Simulation summary

At the HSE06 ΔSCF level, an O atom (bonded to 2 Si at 1.60 to 1.66 Å with an angle of 150°; 3.7 Å from the defect's centre; 0.9 Å into the amorphous SiO2 from the interface) at a Si dangling bond (backed by three Si, a centre of the Pb family) (charge -1; 0.3 Å into the Si from the interface) in a stack of SiO$_2$ film on the Si(111) substrate (remark: atoms' shifts narrowly missed their lab check; one small model of the interface) shows a core-level O 1s binding-energy shift (relative to the mean line inside the amorphous SiO2 without the defect) of -1.34 eV.
At the r²SCAN-D4//ωB97X-D3(BJ) level, the gas-phase reaction Hf(MeCp)2(CH3)2 + SiH3OH → Hf(OSiH3)(MeCp)(CH3)2 + MeCpH (second reactant: a molecular model of a lone silanol, in its smallest model; surface modeled: silica; MeCpH: 1-methylcyclopentadiene) (remark: not checked against measurements; part of the path wasn't followed, so the barrier may be higher) shows an activation enthalpy at 298 K (from separated reactants, singlet path) of 43.6 kJ/mol.